Simulation summary

HSE06 hybrid DFT gives the Cl-F pair (Cl_O–F_O) in monoclinic ZrO2 (P21/c, No. 14) (remark: shallow levels aren't counted) a highest stable charge of 4 e and a lowest stable charge of -2 e.

HSE06 hybrid DFT gives the F-Sc pair (F_O–Sc_Hf) in HfO2 (Pca21, No. 29) (remark: shallow levels aren't counted) a highest stable charge of 1 e and a lowest stable charge of -2 e.

HSE06 hybrid DFT predicts that the vacancy-vacancy pair (V_C–V_C) in 3C-SiC (F-43m, No. 216) (remark: shallow levels aren't counted) has a highest stable charge of 4 e and a lowest stable charge of 0 e.

HSE06 hybrid DFT gives the Al-K pair (Al_Si–K_i) in alpha-quartz SiO2 (remark: shallow levels aren't counted) a highest stable charge of 1 e.

HSE06 hybrid DFT predicts that the B-In pair (B_Si–In_Si) in diamond cubic Si (Fd-3m, No. 227) (remark: shallow levels aren't counted) has a highest stable charge of 0 e and a lowest stable charge of -2 e.

HSE06 hybrid DFT gives the Cl-Zn pair (Cl_O–Zn_Ga) in beta-Ga2O3 (C2/m, No. 12) (remark: shallow levels aren't counted) a highest stable charge of 2 e and a lowest stable charge of 0 e.